- clean nickel (111) surface, ordered monolayer of the carboxylic acid C9H18O2 (R-COOH → RCOO* + ½ H2, R = octyl), coverage 4.81 molecules nm⁻², 1 per surface cell: r2SCAN+rVV10 on rev-vdW-DF2 geometries (remark: this kind of calculation missed its lab check; such changes were mostly too negative) change in work function after coating (Δφ) -1.40 eV
- clean cobalt (0001) surface, ordered monolayer of the alcohol C12H26O (R-OH → RO* + ½ H2, R = dodecyl), coverage 3.81 molecules nm⁻², 1 per surface cell: rev-vdW-DF2 (remark: this kind of calculation missed its lab check; such changes were mostly too negative) change in work function after coating (Δφ) -1.83 eV
- adsorbate-free rutile-type TiO<sub>2</sub>(110), ordered monolayer of the carboxylic acid C12H24O2 (R-COOH → RCOO* + H*, R = undecyl, H* on a surface anion), coverage 3.49 molecules nm⁻², 2 per surface cell: BEEF-vdW on rev-vdW-DF2 geometries (remark: this kind of calculation missed its lab check; sensitive to the slab's thickness; such changes were mostly too negative) vacuum level shift ΔE<sub>vac</sub> on coating, excluding band bending -1.12 eV
- clean copper (100) surface, ordered monolayer of the sulfonic acid C12H26O3S (R-SO3H → RSO3* + ½ H2, R = dodecyl), coverage 5.26 molecules nm⁻², 2 per surface cell: rev-vdW-DF2 (remark: this kind of calculation missed its lab check; such changes were mostly too negative) change in work function after coating (Δφ) -0.59 eV